First-principles data

Within DFT (LDA), the (010) facet of titanium tantalum germanide TiTaGe2 in Amm2, #38 (8.9-Å-thick slab) is found to have a density of states within about 0.2 eV of the Fermi energy of 0.788 states/eV per atom. An ultrathin sheet of 1T-PtSSe (thickness of 3 layers) was studied in rev-vdW-DF2 (remark: doubtful), where its workfunction equals 4.44 eV. Within DFT-PBE, an indium substitutional on tin in AgSnSe2 (silver tin diselenide) in R-3m, #166 (substitution level 1/7) is found to have a density of states within about 0.4 eV of the Fermi energy of 0.275 states/eV per atom. Within DFT-PBE, a tungsten substitutional on molybdenum in Sc-Ta-Mo compound ScTaMo4 in F-43m, #216 (with 6.25% tungsten) is found to have a density of states within about 0.4 eV of the Fermi energy of 0.570 states/eV per atom. Within DFT-PBEsol, the (110) surface of MnZn in Pm-3m (4.2 Å film) is found to have a density of states within about 0.2 eV of the Fermi energy of 1.392 states/eV per atom and a maximum local spin moment of 3.188 Bohr magnetons. Within DFT-PBEsol, a neutral nitrogen interstitial in yttrium scandium indium nitride YScIn2N4 in Pmmm, #47 (32-atom supercell) is found to have a total spin moment per cell of 1 Bohr magnetons and a maximum local spin moment of 0.151 Bohr magnetons. A neutral carbon vacancy defect in potassium palladium carbide K2PdC2 in P-3m1, #164 (30-atom supercell) was studied in DFT-PBEsol, where its total spin moment per cell equals 2 Bohr magnetons and its maximum local spin moment equals 1.296 Bohr magnetons. Within DFT-PBE, the vanadium tantalum oxide VTaO4 in I-4m2, #119 is found to have a magnetic moment of 0.33 μB per atom. Within DFT-PBE, neutral antisite platinum on the palladium sublattice in GePdPtSi in Pmc21, #26 (32-site supercell, all Δμ = 0 relative to the elemental phases) is found to have an energy of formation of -0.23 eV. Within DFT-PBEsol, a neutral nitrogen vacancy defect in C3NTi4 in Pm-3m, #221 (32-atom supercell) is found to have a density of states within about 0.4 eV of the Fermi energy of 0.266 states/eV per atom. Within r2SCAN+rVV10, an ultrathin sheet of CTe2Ti2 in I4/mmm, #139 (thickness of 3 layers) is found to have a workfunction of 4.65 eV. wurtzite cadmium telluride (10-10) in P63mc, #186 (11.9-Å-thick slab) was studied in DFT-PBE (remark: doubtful: it includes the strain energy of another functional's geometry), where its surface formation energy equals 0.24 J m⁻². A neutral Na vacancy (site 2 of 2) in Na3LiAl4O8 in C2 (32-atom cell) was studied in DFT-HSE06, where its theoretical largest energy gap near the Fermi level equals 5.230 eV, its theoretical energy gap between occupied and unoccupied states equals 0.139 eV, its total spin moment per cell equals 1 Bohr magnetons and its maximum local spin moment equals 0.228 Bohr magnetons. Within DFT-r2SCAN, β-tin nitride in P63/m, #176 is found to have a mean atomic volume of 16.6 A^3/atom. AlGaIn2N6Sc2 in C2, #5 was studied in DFT (LDA), where its formation energy from the elements equals -1.02 eV per atom. Within RPBE, L10 FeNi (110) (7.0-Å-thick slab) is found to have a density of states within about 0.2 eV of the Fermi energy of 1.000 states/eV per atom, a spin polarization near the Fermi level of -71.29 % and a maximum local spin moment of 2.908 Bohr magnetons. the tantalum tungsten molybdenum nitride TaW2MoN4 in P3m1, #156 was studied in DFT-PBEsol, where its density of states within about 0.4 eV of the Fermi energy equals 0.664 states/eV per atom. the Ta-W-Mo compound TaW2Mo2 in Fmm2, #42 was studied in DFT-PBE, where its unit-cell edge length a equals 3.195 Å, its b equals 4.541 Å, its unit-cell parameter c equals 22.56 Å, its mass density equals 15.03 g/cm³, its mean nearest-neighbour distance equals 2.740 Å and its separation of the closest pair of atoms equals 2.720 Å. Within DFT-PBE, TiTaSi4 in Amm2 is found to have a density of states within about 0.2 eV of the Fermi energy of 0.432 states/eV per atom. A neutral rhodium vacancy defect in full-Heusler MnRh2Ti (32-site supercell, all Δμ = 0 relative to the elemental phases) was studied in DFT-r2SCAN (remark: doubtful: it includes the strain energy of another functional's geometry), where its energy of formation equals 2.12 eV. Within PBE+D3(BJ), Bi substituting for Te (4-fold site) in NaAlTe2 in Amm2 (1 in 18) is found to have a density of states within about 0.4 eV of the Fermi energy of 0.365 states/eV per atom. Within DFT-r2SCAN, the (100) facet of Ca-Au compound Ca3Au in Pnma, #62 (7.8-Å-thick slab) (remark: doubtful: it includes the strain energy of another functional's geometry) is found to have a surface formation energy of 0.57 J m⁻². A neutral cadmium vacancy defect (next to 3 S and 1 Te) in Cd3SSeTe in P3m1, #156 (36-atom supercell) was studied in DFT-PBE (remark: doubtful: the moment doesn't fit the electron count, so bands are partly filled on this k-mesh), where its total spin moment per cell equals 0.667 Bohr magnetons and its maximum local spin moment equals 0.078 Bohr magnetons. As3Ga6N2P in P1, #1 was studied in DFT (LDA), where its mean atomic volume equals 17.5 A^3/atom.